(110) surface of AlAs, otherwise clean, reaction PH2* → PH* + H* (decomposition of an adsorbed fragment; the group's H moves to a surface Al atom that is two bonds from its site, and its P atom bonds to a surface As atom that is three or more bonds from its site) at two bonded surface atoms (Al-PH2 and As-H), 1.36 nm² cell / rev-vdW-DF2//r²SCAN+rVV10 (remark: r2SCAN+rVV10 missed its lab check on barriers; a lower path may exist) / activation energy 1.45 eV / barrier ΔE‡ to the back reaction 0.85 eV
chlorine-passivated Si0.5Ge0.5(100)-2×1 surface with a single Cl bonded to every dimer atom, etch step (*Ge)(*Si)SiCl2 + HCl(g) → (*Ge)SiCl3 + *SiH (HCl breaking the Si-Si back bond; once the site has reacted with 1 HCl), 1.22 nm² cell / r²SCAN+rVV10 (remark: this method missed its lab check on barriers; includes the strain of a crowded layer; one random arrangement of the alloy; other bonds change too) / reaction barrier measured from the adsorbed initial state 1.67 eV / ΔE‡ measured from the separated reactants 1.49 eV / backward activation energy Ea,b 2.28 eV / overall activation barrier ΔE‡ (largest uphill difference between any state and a subsequent one) 1.67 eV
otherwise H-terminated diamond (110) surface, reaction C2H2(g) → C2H2* (addition to dangling bonds; one C atom bonds to each site) at two top atoms that face each other across a trough (bare C and bare C), 1.07 nm² cell / r²SCAN+rVV10 (remark: this method missed its lab check on barriers) / activation energy with respect to the adsorbed reactant 0.44 eV / apparent barrier referenced to separated reactants 0.18 eV / ΔE‡_rev 4.79 eV / Ea,overall (largest energy increase from any state to a later one) 0.44 eV
Ge(111) surface with each topmost Ge atom bonded to one H atom, etch step (*Ge)GeHCl2 → *GeCl + GeHCl(g) (GeHCl leaving), 1.25 nm² cell / RPBE//r²SCAN+rVV10 (remark: r2SCAN+rVV10 missed its lab check on barriers; a lower path may exist; the saddle may be that of another motion) / activation energy 1.26 eV / reverse activation barrier measured from an intermediate state 0.39 eV / maximum energy increase from any state to any later state along the reaction path, counting desorption 1.26 eV
H-passivated AlN(0001), except at the reaction site, reaction Ga(C2H5)3(g) + NH2* → NH(Ga(C2H5)2)* + C2H6(g) (exchange with a surface group; the two bonds swap partners) at a surface Al atom, H on three top atoms in four, a neighbouring Al bears H, 1.00 nm² cell / ωB97M-V//r²SCAN+rVV10 (remark: not checked against measurements; a higher saddle may lie on the way; a lower path may exist; the saddle covers only a later part of the step; the saddle may be that of another motion; the surface rearranged as it relaxed) / energy barrier measured from an intermediate 1.51 eV / apparent barrier referenced to separated reactants -1.13 eV / energetic span δE, max(Ej − Ei) with state j after state i, desorption included 1.74 eV
α-cristobalite SiO2(101) with single silanols (one OH per surface Si) at 4.9 per nm², reaction O-Zr(NMe2)3* + NH2 → O-Zr(NMe2)2(NMeCH2)* + NH3 (hydrogen abstraction by a radical; following O-H* + Zr(NMe2)4 → O-Zr(NMe2)3* + HNMe2; the grafted Zr is bonded to one O and one OH of the surface), 1.63 nm² cell / HSE06-D3(BJ)//r²SCAN+rVV10 (remark: not checked against measurements; a lower path may exist; depends on whether the radical takes a hydrogen bond; the starting surface has a lower form) / activation energy with respect to the adsorbed reactant 0.04 eV / apparent barrier referenced to separated reactants -0.04 eV / reverse activation energy from the adsorbed products 1.09 eV / energetic span δE, max(Ej − Ei) with state j after state i, desorption included 0.14 eV
β-Si3N4(0001) with 6.0 OH and 6.0 NH per nm², etch step (*N)2(*NH)Si(OH) + HF(g) + HF(g) → (*N)(*NH)SiF(OH) + *NH + HF(g) (HF breaking the Si-N back bond (to *N), with a second HF as the proton's relay), 1.50 nm² cell / HSE06-D3(BJ)//r²SCAN+rVV10 (remark: r2SCAN+rVV10 missed its lab check on barriers; a higher saddle may lie on the way; the saddle may be that of another motion; the surface is metastable, as it has a lower form) / reaction barrier measured from the adsorbed initial state 1.37 eV / ΔE‡ measured from the separated reactants 0.28 eV / reverse activation energy relative to the adsorbed products 0.75 eV
clean silicon (111) surface with a 2×2 array of adatoms, reaction In(CH3)3(g) → In(CH3)2* + CH3* (dissociative adsorption; In(CH3)2 goes to the Si rest atom and CH3 to the Si adatom) at an adatom and the nearest rest atom (bare Si and bare Si), 1.54 nm² cell / rev-vdW-DF2//r²SCAN+rVV10 (remark: r2SCAN+rVV10 missed its lab check on barriers) / activation energy with respect to the adsorbed reactant 0.06 eV / apparent barrier referenced to separated reactants -0.99 eV / ΔE‡_rev 1.59 eV
hydroxylated rutile SnO2(110) with 4.7 terminal OH and 4.7 μ-OH per nm², reaction O-InEt2* + H2O → O-InEt(OH)* + C2H6 (co-reactant's ligand exchange; following O-H* + InEt3 → O-InEt2* + C2H6; the grafted In is bonded to one O and one OH of the surface), 1.29 nm² cell / RPBE//r²SCAN+rVV10 (remark: r2SCAN+rVV10 missed its lab check on barriers; a higher saddle may lie on the way; sensitive to the slab's thickness) / activation energy with respect to the adsorbed reactant 1.13 eV / apparent barrier referenced to separated reactants 0.74 eV / activation energy of the reverse reaction starting from an intermediate 1.92 eV
bare β-Mo2N(001), etch step CH3F(g) → CH3 (on 1 Mo) + F (on 1 Mo) (CH3F breaking its C-F bond), 1.44 nm² cell / rev-vdW-DF2//r²SCAN+rVV10 (remark: not checked against measurements; its electronic state is in doubt; r2SCAN+rVV10's magnetism here may be an artefact; the surface is metastable, as it has a lower form) / reaction barrier with respect to the adsorbed reactant 0.70 eV / energy of the TS referenced to the separated reactants 0.26 eV / activation barrier in the reverse direction 2.43 eV / Ea,overall (largest rise from any state to a later one) 0.70 eV
GaF3(01-12), fivefold site, ligand transfer F* + Hhfac → hfac* + HF, which hands hfac to a top Ga atom (originally bonded to 5 F), 2.01 nm² cell / HSE06-D3(BJ)//r²SCAN+rVV10 (remark: r2SCAN+rVV10 missed its lab check on barriers; a lower path may exist) / reaction barrier with respect to the adsorbed reactant 1.66 eV / energy of the TS referenced to the separated reactants 0.29 eV / reverse activation energy from the adsorbed products 1.14 eV
otherwise H-covered InN(0001)-2×2 with N adatoms, reaction CH3* + H* → CH4(g) (recombinative desorption) at an adatom and the nearest rest atom (N-CH3 and In-H), 1.30 nm² cell / rev-vdW-DF2//r²SCAN+rVV10 (remark: r2SCAN+rVV10 missed its lab check on barriers; a lower path may exist) / activation energy 3.70 eV / reverse activation energy from the adsorbed products 2.55 eV
H-terminated GaN(0001), reaction B(C2H5)3(g) + H* → B(C2H5)2* + C2H6(g) (exchange with a surface group; the molecule's C atom bonds to the surface group's H atom, and the rest of the molecule stays on the surface) at a surface Ga atom, H on three top atoms in four, 1.05 nm² cell / ωB97M-V//r²SCAN+rVV10 (remark: not checked against measurements; a lower path may exist) / activation energy with respect to the adsorbed reactant 1.95 eV / apparent barrier referenced to separated reactants 1.16 eV / reverse activation energy from the adsorbed products 1.50 eV / energetic span δE, max(Ej − Ei) with state j after state i, desorption included 1.95 eV
amorphous-phase HfF4, ligand transfer F* + HCOOH → HCOO* + HF, which hands HCOO to a top Hf atom (originally bonded to 6 F), 1.39 nm² cell / RPBE//r²SCAN+rVV10 (remark: r2SCAN+rVV10 missed its lab check on barriers; a lower path may exist; one site of one small amorphous model) / reaction barrier with respect to the adsorbed reactant 1.83 eV / energy of the TS referenced to the separated reactants 1.20 eV / reverse activation energy from the adsorbed products 1.09 eV
ScF3(100), fivefold site, ligand transfer F* + HCOOH → HCOO* + HF, which hands HCOO to a top Sc atom (originally bonded to 5 F), 1.62 nm² cell / RPBE//r²SCAN+rVV10 (remark: r2SCAN+rVV10 missed its lab check on barriers; a lower path may exist) / reaction barrier with respect to the adsorbed reactant 1.93 eV / energy of the TS referenced to the separated reactants 0.94 eV / reverse activation energy from the adsorbed products 1.34 eV
InP (110) surface, otherwise clean, reaction Cl* + H* → HCl(g) (recombinative desorption) at two bonded surface atoms (In-Cl and P-H), 1.47 nm² cell / r²SCAN+rVV10 (remark: this method missed its lab check on barriers) / activation energy 1.35 eV / reverse activation energy from the adsorbed products 0.18 eV / energetic span δE, max(Ej − Ei) with state j after state i, desorption included 1.53 eV
LaF3(0001) surface, ligand transfer F* + MoO2Cl2 → Cl* + MoO2FCl, which hands Cl to a top La atom (originally bonded to 9 F), 1.33 nm² cell / ωB97M-V//r²SCAN+rVV10 (remark: r2SCAN+rVV10 missed its lab check on barriers; a higher saddle may lie on the way; a lower path may exist) / reaction barrier with respect to the adsorbed reactant 0.16 eV / energy of the TS referenced to the separated reactants -1.27 eV
bare monoclinic ZrO2(001), etch step CF4(g) → CF3 (on 1 O and 1 Zr) + F (on 2 Zr) (CF4 breaking its C-F bond), 1.07 nm² cell / HSE06-D3(BJ)//r²SCAN+rVV10 (remark: not checked against measurements; the surface is metastable, as it has a lower form) / reaction barrier measured from the adsorbed initial state 1.90 eV / ΔE‡ measured from the separated reactants 1.65 eV / backward activation energy Ea,b 4.67 eV / overall activation barrier ΔE‡ (largest uphill difference between any state and a subsequent one) 1.90 eV
WO3(001) (monoclinic phase, bare surface), etch step Br2(g) → Br (on 1 O) + Br (on 1 W) (Br2 breaking its Br-Br bond), 1.08 nm² cell / HSE06-D3(BJ)//r²SCAN+rVV10 (remark: not checked against measurements) / reaction barrier with respect to the adsorbed reactant 1.98 eV / energy of the TS referenced to the separated reactants 1.37 eV / activation barrier in the reverse direction 0.39 eV / Ea,overall (largest rise from any state to a later one) 1.98 eV
hydroxylated monoclinic HfO2(-111), with 2.3 terminal OH, 2.3 bridging OH and 2.3 H2O per nm², reaction O-H* + HfCl4 → O-HfCl3* + HCl (first ligand exchange), 1.31 nm² cell / HSE06-D3(BJ)//r²SCAN+rVV10 (remark: r2SCAN+rVV10 missed its lab check on barriers; a higher saddle may lie on the way; other bonds change too; the products lie above the transition state; the saddle covers only part of the step; the saddle may be that of another motion) / ΔE‡ relative to the adsorbed reactants 0.69 eV / E(TS) − E(separated reactants) -2.31 eV
amorphous phase of La2Hf2O7, reaction Hf-O + H2 → Hf-H + H-O of one molecule with one Hf-O bond, at the bond with the lowest transition state found / rev-vdW-DF2 on r²SCAN+rVV10 geometries (remark: barely checked against measurements; a learned potential made the glass; probably about 0.2 eV too low, to judge by coupled cluster on molecules; the search is unsure in glasses with a metal; the molecule may have easier ways to react) / Ea (from the molecule's lowest state next to the bond) 0.10 eV
bare MgO(100), ligand transfer O* + CF4 → O-CF3* + F*, which hands F to a top Mg atom (originally bonded to 5 O), 1.41 nm² cell / r²SCAN+rVV10 (remark: not checked against measurements) / reaction barrier with respect to the adsorbed reactant 2.26 eV / energy of the TS referenced to the separated reactants 1.98 eV / activation barrier in the reverse direction 2.63 eV / Ea,overall (largest rise from any state to a later one) 2.26 eV
hydroxylated α-Al2O3(0001) surface (15.3 bridging OH nm⁻²), reaction W(CO)6 → W(CO)5* + CO (neutral ligand's displacement), 1.37 nm² cell / RPBE//r²SCAN+rVV10 (remark: not checked against measurements; a lower path may exist) / activation energy with respect to the adsorbed reactant 2.08 eV / apparent barrier referenced to separated reactants 2.25 eV / reverse activation energy from the adsorbed products 0.47 eV / energetic span δE, max(Ej − Ei) with state j after state i, desorption included 2.25 eV
clean TiN(100), reaction CCTBA → CO* + C11H10Co2O5* (dissociative adsorption), 1.16 nm² cell / RPBE//r²SCAN+rVV10 (remark: r2SCAN+rVV10 missed its lab check on barriers; its electronic state is in doubt) / activation energy with respect to the adsorbed reactant 0.64 eV / apparent barrier referenced to separated reactants 1.19 eV / ΔE‡_rev 0.77 eV / Ea,overall (largest energy increase from any state to a later one) 1.19 eV
bare (111)-oriented bixbyite In2O3 surface, etch step CH2F2(g) → CH2F (on 1 O) + F (on 2 In) (CH2F2 breaking its C-F bond), 1.78 nm² cell / r²SCAN+rVV10 (remark: not checked against measurements) / reaction barrier measured from the adsorbed initial state 1.74 eV / ΔE‡ measured from the separated reactants 1.00 eV / backward activation energy Ea,b 3.26 eV
clean GaAs(110), reaction Ga(CH3)3(g) → Ga(CH3)2* + CH3* (dissociative adsorption; Ga(CH3)2 goes to the Sb atom and CH3 to the Ga atom) at two bonded surface atoms (bare Ga and bare Sb), 1.35 nm² cell / ωB97M-V//r²SCAN+rVV10 (remark: r2SCAN+rVV10 missed its lab check on barriers) / activation energy with respect to the adsorbed reactant 0.23 eV / apparent barrier referenced to separated reactants -0.63 eV / ΔE‡_rev 0.65 eV / Ea,overall (largest energy increase from any state to a later one) 0.23 eV
bare GaAs(110), reaction H2O(g) → OH* + H* (dissociative adsorption; OH goes to the Ga atom and H to the As atom) at two top atoms that face each other across a trough (bare Ga and bare As), 1.35 nm² cell / r²SCAN+rVV10 (remark: this method missed its lab check on barriers) / activation energy with respect to the adsorbed reactant 0.95 eV / apparent barrier referenced to separated reactants -0.02 eV / ΔE‡_rev 0.21 eV
amorphous phase of As2Se3, reaction As-Se + NH3 → As-NH2 + H-Se of one molecule with one As-Se bond, mean over 3 typical bonds / r²SCAN+rVV10 (remark: barely checked against measurements; a learned potential made the glass; probably about 0.2 eV too low, to judge by coupled cluster on molecules; at some sites the attacked bond doesn't fully break; a higher saddle may lie on the way; at some sites a higher saddle may lie on the way; at some sites it includes the molecule's move from another atom, where it may react more easily) / Ea (from the molecule's lowest state next to the bond) 1.42 eV
hydrogenated amorphous silicon, with 10% H (modelled as H12Si108), reaction Si-Si + HCl → Si-Cl + H-Si of one molecule with one Si-Si bond, at one 2.29 Å bond picked as typical, with the attacked Si bonded to 1 H and 3 Si, and the leaving Si to 4 Si at angles of 103°, 113° and 123° to the bond / PBE0-D3(BJ) on r²SCAN+rVV10 geometries (remark: barely checked against measurements; a learned potential made the glass; probably about 0.2 eV too low, to judge by coupled cluster on molecules; the attacked bond doesn't fully break) / Ea (from the molecule's lowest state next to the bond) 0.29 eV
InF3(01-12) surface, ligand transfer F* + SiCl4 → Cl* + SiFCl3, which hands Cl to a top In atom (originally bonded to 6 F; already with 1 Cl in place of as many F), 1.17 nm² cell / rev-vdW-DF2//r²SCAN+rVV10 (remark: r2SCAN+rVV10 missed its lab check on barriers; a lower path may exist) / reaction barrier with respect to the adsorbed reactant 0.66 eV / energy of the TS referenced to the separated reactants 0.31 eV
amorphous-phase AlOF, ligand transfer F* + Si(CH3)3(NMe2) → NMe2* + SiF(CH3)3, which hands NMe2 to a top Al atom (originally bonded to 4 F and 2 O), 1.39 nm² cell / HSE06-D3(BJ)//r²SCAN+rVV10 (remark: r2SCAN+rVV10 missed its lab check on barriers; a lower path may exist; one site of one small amorphous model; the starting site has a lower form) / reaction barrier with respect to the adsorbed reactant 1.80 eV / energy of the TS referenced to the separated reactants 0.97 eV / reverse activation energy from the adsorbed products 2.56 eV / highest overall barrier between any state and a later state, with the desorption step counted 1.80 eV
amorphous phase of InGaZnO4, reaction Zn-O + NH3 → Zn-NH2 + H-O of one molecule with one Zn-O bond, at one 1.97 Å bond picked as typical, with the attacked Zn bonded to 5 O, and the leaving O to 1 Zn and 3 In at angles of 92°, 115° and 139° to the bond / PBE0-D3(BJ) on r²SCAN+rVV10 geometries (remark: barely checked against measurements; a learned potential made the glass; other bonds change too; probably about 0.2 eV too low, to judge by coupled cluster on molecules; the search is unsure in glasses with a metal; includes the molecule's move from another atom, where it may react more easily; the attacked bond doesn't fully break) / Ea (from the molecule's lowest state next to the bond) 1.85 eV